Computed values

We ran r2SCAN+rVV10 on a surface O atom (bonded to 2 Hf, and to Si of the adsorbate; 0.3 Å above the adsorbate-free surface's top heavy atom) beside reacted SiCl4 (split into Cl3Si (on Hf and O) and Cl (on Hf)) on bare monoclinic-phase HfO2 (001) substrate (coverage 0.95 per nm²) (remark: the surface is metastable, as it has a lower form; includes a rearrangement of the slab; other products may be lower) and found that its shortest O–Hf bond is 2.15 angstrom, its maximum O–Hf bond length is 2.30 angstrom and its substrate–adsorbate bond distance d(O–Si) is 1.60 angstrom.
When a freestanding NW (wire axis ∥ [001], D = 0.48 nm) of W2N (I4_1/amd, no. 141) (12 atoms per repeat, as W8N4, 300 K, current along the wire) is calculated with PBEsol on rescaled r2SCAN geometries (remark: not checked against measurements; functionals differ widely on its moments; gapped, so only thermal carriers conduct and the value is very unsure), the G_ball is 0.873 G₀, the ballistic conductance per unit area is 0.370 ×10¹⁵ S/m², the ballistic conductance per area normalized to the bulk value is 0.497, the electrical conductivity normalized to the bulk value for the same constant relaxation time is 0.151 and the fraction of the ballistic conductance carried by the more conductive spin channel is 50 %.
When O-deficient, Na-doped monoclinic HfO2 (P21/c), 6.25% of cation sites holding Na and 4.69% of O sites empty for charge neutrality (stress-free, one quasi-random Hf30Na2O61 cell) is calculated with DFT (LDA) (remark: not checked against measurements), the mean high-frequency relative permittivity is 4.77.
When the gas-phase protonolysis SiCl(CH3)2(N(CH3)2) + HCl → SiCl2(CH3)(N(CH3)2) + CH4 is calculated with ωB97X-D3(BJ), the ΔS_rxn at 298 K and 1 bar is 0.1 J/(mol K) and the ZPE correction to ΔH_rxn is 7.4 kJ mol⁻¹.
When the Ge(Al)–Ti(Al) complex in AlN (in its lowest form at each charge) is calculated with DFT-HSE06 (remark: the pair may not be bound; not checked against measurements), the Ω_rel for q = +2 with EF at the valence-band maximum is 3.8 Å3, the trace of the relaxation volume tensor for q = +2, EF at the CBM is 17.8 Å3, the sensitivity of the defect formation energy to biaxial tensile strain in the (001) plane, charge state +2, electron chemical potential at the VBM is 99 meV/%, the minimum ∂E_form/∂ε over orientations, uniaxial tension along [100] with lateral relaxation, charge state +2, Fermi level at Ev is 29 meV/% and the max ∂E_form/∂ε for [100] uniaxial stress, tension positive, maximum taken over orientations, charge state q = +2, εF = VBM is 40 meV/%.
When an O atom (bonded to 3 Ga; 2.90 Å from the defect) at an O vacancy holding one H (charge +1; as H on metal; the missing O was bonded to 4 Ga; nearest metals Ga at 1.9 Å, Ga at 2.2 Å, Ga at 2.3 Å, Ga at 2.5 Å and Ga at 3.3 Å) in amorphous oxide of In and Ga in the atomic ratio 1:5 is calculated with DFT-r2SCAN (remark: such values missed their lab check; a learned potential made the glass), the ¹⁷O quadrupole coupling C_Q (eQV_zz/h) is 5.59 MHz and the electric field gradient asymmetry parameter is 0.58.
We ran rev-vdW-DF2 on a 2-atom Mn cluster on bare wurtzite ZnO(10-10) (lowest form found, unreacted with the surface) (remark: the same calculation in r2SCAN+rVV10 missed its lab check) and found that its mean adsorption energy per atom relative to free atoms (positive = exothermic) is 2.57 eV.
We ran ωB97M-V/SMD//B3LYP-D4 on Si–N bond cleavage in Si(OH)3-N(CH3)SiH3 (a cluster model of SiCN) by HF2⁻ in aqueous solution (3 further explicit waters, etchant at 1 mol/L, associative path) (remark: this method missed its lab check; the change with temperature is unreliable; ωB97M-V's Si-N barriers are far below those from measured etch rates) and found that its Gibbs free energy of activation ΔG‡ at 80 °C for the greatest climb from the reactants or any previously reached minimum is 62.3 kJ mol⁻¹ and its lg(k/s⁻¹) per bond from Eyring theory at 80 °C and c(etchant) = 1 mol/L is 3.6.